Simulation summary

Compound & System & Method & Remark & Result \\
\hline
SiHCl₃* → SiCl₃* + H* elementary reaction on Si-terminated IrSi ((011) facet, axes b < a < c) with an Cl precoverage of 7.6 per nm² & periodic surface cell of 1.57 square nanometres & rev-vdW-DF2 & the layer rearranges into a higher form than its reference, and a lower one may exist & Si-H distance in the transition state (breaking bond) 1.63 Å; magnitude of the transition state's imaginary frequency (rigid slab) 108 cm-1; net Bader charge on the adsorbate in the transition state 0.03 e; zero-point correction to the forward barrier -0.05 eV \\
dissociation of adsorbed Si₃H₈ into SiH₃SiHSiH₃* and H* on Si-terminated NiSi₂(111) bearing 1.7 PF₃ per nm² & periodic surface cell of 1.15 square nanometres & rev-vdW-DF2 & - & Si-H distance in the transition state (breaking bond) 1.69 Å; magnitude of the transition state's imaginary frequency (rigid slab) 316 cm-1; net Bader charge on the adsorbate in the transition state -0.16 e; zero-point correction to the forward barrier -0.07 eV \\
adsorbed SiHCl₃ → adsorbed SiCl₃ + adsorbed H on Ni/Si-terminated NiSi(111) bearing 1.9 acac ligands per nm² & 1.54 nm² cell, acac: acetylacetonate & rev-vdW-DF2 & - & Si-H distance in the transition state (breaking bond) 1.57 Å; magnitude of the transition state's imaginary frequency (rigid slab) 99 cm-1; net Bader charge on the adsorbate in the transition state -0.13 e; zero-point correction to the forward barrier -0.04 eV \\
the reaction SiH3CH3* → SiH2CH3* + H* on Ni-terminated δ-Ni2Si(100) (axes b < a < c) precovered with 5.7 Cl per nm² & 1.05 nm² cell & rev-vdW-DF2 & the saddle is mainly another motion than the bond's breaking & Si-H distance in the transition state (breaking bond) 2.89 Å; magnitude of the transition state's imaginary frequency (rigid slab) 93 cm-1; net Bader charge on the adsorbate in the transition state 0.12 e; zero-point correction to the forward barrier -0.07 eV \\
SiH₃Cl* → SiH₂Cl* + H* step on Si-terminated CoSi₂(111) at an N,N'-diisopropylacetamidinate (iPr-amd) precoverage of 1.3 nm⁻² & 1.49 nm² cell, iPr-amd: N,N'-diisopropylacetamidinate & rev-vdW-DF2 & DFT didn't follow the whole path & Si-H distance in the transition state (breaking bond) 1.70 Å; magnitude of the transition state's imaginary frequency (rigid slab) 156 cm-1; net Bader charge on the adsorbate in the transition state -0.42 e; zero-point correction to the forward barrier -0.08 eV \\
the reaction SiH4* → SiH3* + H* on Rh(111) precovered with 11.9 F per nm² & 1.01 nm² cell & rev-vdW-DF2 & - & Si-H distance in the transition state (breaking bond) 2.08 Å; magnitude of the transition state's imaginary frequency (rigid slab) 305 cm-1; net Bader charge on the adsorbate in the transition state 0.72 e; zero-point correction to the forward barrier -0.04 eV \\
surface reaction SiH₄* → SiH₃* + H* on silicon-terminated tetragonal MoSi₂(112) precovered with 1.8 C₆H₆/nm² & periodic surface cell of 1.65 square nanometres & rev-vdW-DF2 & - & Si-H distance in the transition state (breaking bond) 1.57 Å; magnitude of the transition state's imaginary frequency (rigid slab) 205 cm-1; net Bader charge on the adsorbate in the transition state -0.24 e; zero-point correction to the forward barrier -0.09 eV \\
elementary step SiH₃CH₃* → SiH₂CH₃* + H* on the Si termination of Mo₃Si(110) at 11.1 nm⁻² C precoverage & periodic surface cell of 1.35 square nanometres & rev-vdW-DF2 & the layer has a lower arrangement that the search missed; the surface itself rearranges; counts from the reactant's rearranged layer; may include a further rebuilding of the surface & Si-H distance in the transition state (breaking bond) 1.74 Å; magnitude of the transition state's imaginary frequency (rigid slab) 200 cm-1; net Bader charge on the adsorbate in the transition state -0.12 e; zero-point correction to the forward barrier -0.04 eV \\
C54-TiSi₂(111) surface step SiHCl₃(a) → SiCl₃(a) + H(a) (Si-terminated, 4.4 CH₃CH(CH₃)O/nm² preadsorbed) & periodic surface cell of 1.36 square nanometres & rev-vdW-DF2 & the layer has a lower arrangement that the search missed; the barrier may be too high, as the path starts above the reactants' lowest state; the surface itself rearranges; counts from the reactant's rearranged layer; the top may be too high, as its layer is in a higher form than the reactant's; the search may have missed a lower arrangement of the layer; the barrier may be too low, as DFT didn't follow the whole path & Si-H distance in the transition state (breaking bond) 1.88 Å; magnitude of the transition state's imaginary frequency (rigid slab) 858 cm-1; net Bader charge on the adsorbate in the transition state -0.44 e; zero-point correction to the forward barrier -0.12 eV \\
the reaction SiH4* → SiH3* + H* on Co/Si-terminated CoSi(100) precovered with 1.3 iPr-amd per nm² & 1.56 nm² cell, iPr-amd: N,N'-diisopropylacetamidinate & rev-vdW-DF2 & the saddle has no imaginary mode on a rigid slab; the saddle is mainly another motion than the bond's breaking & Si-H distance in the transition state (breaking bond) 1.92 Å; net Bader charge on the adsorbate in the transition state -0.15 e; zero-point correction to the forward barrier -0.04 eV \\
surface reaction Si₃H₈* → SiH₃SiHSiH₃* + H* on silicon-terminated tetragonal WSi₂(112) precovered with 4.0 N(CH₃)₂/nm² & periodic surface cell of 1.24 square nanometres & rev-vdW-DF2 & - & Si-H distance in the transition state (breaking bond) 1.64 Å; magnitude of the transition state's imaginary frequency (rigid slab) 266 cm-1; net Bader charge on the adsorbate in the transition state -0.19 e; zero-point correction to the forward barrier -0.05 eV \\
cleavage of SiH₄* into SiH₃* and H* on CsCl-structured RuSi(110) with Ru/Si termination and 8.2 preadsorbed Cl per nm² & periodic surface cell of 0.97 square nanometres & rev-vdW-DF2 & the layer has a lower arrangement that the search missed; the surface itself rearranges; the layer rearranges into a higher form than its reference, and a lower one may exist; the search may have missed a lower arrangement of the layer & Si-H distance in the transition state (breaking bond) 2.61 Å; magnitude of the transition state's imaginary frequency (rigid slab) 305 cm-1; net Bader charge on the adsorbate in the transition state -0.06 e; zero-point correction to the forward barrier -0.05 eV \\
SiH(CH₃)₃* → Si(CH₃)₃* + H* on Ru(0001) already carrying 9.8 × 10¹⁴ O adatoms/cm² & periodic surface cell of 1.02 square nanometres & rev-vdW-DF2 & - & Si-H distance in the transition state (breaking bond) 2.00 Å; magnitude of the transition state's imaginary frequency (rigid slab) 272 cm-1; net Bader charge on the adsorbate in the transition state 0.25 e; zero-point correction to the forward barrier -0.04 eV \\
reaction SiH3N(CH3)2* → SiH2N(CH3)2* + H* on Si-terminated MnP-type RhSi(011) (axes b < a < c) precovered with 3.8 PF3 per nm² & periodic surface cell of 1.58 square nanometres & rev-vdW-DF2 & the layer rearranges into a higher form than its reference, and a lower one may exist & Si-H distance in the transition state (breaking bond) 2.06 Å; magnitude of the transition state's imaginary frequency (rigid slab) 301 cm-1; net Bader charge on the adsorbate in the transition state 0.15 e; zero-point correction to the forward barrier -0.05 eV \\